Computed values

formula; symmetry; system; theory; remark; result
amorphous In2O3 (a-In2O3); -; "O atom (bonded to 4 In; 2.45 Å from the defect) at interstitial H (charge -1; as H on metal; nearest metals In at 1.8 Å, In at 2.3 Å, In at 2.5 Å, In at 2.5 Å and In at 3.2 Å)"; LAK on r2SCAN geometries; "such values missed their lab check; a learned potential made the glass; usually not the lowest form at this charge"; oxygen-17 quadrupolar coupling C_Q 1.92 MHz
zinc sulfide (ZnS); F-43m, No. 216; (111) ISF, free-hole density of 10×10²⁰ /cm³; PBEsol on r2SCAN geometries; not checked against measurements; planar fault energy 13.9 mJ/m²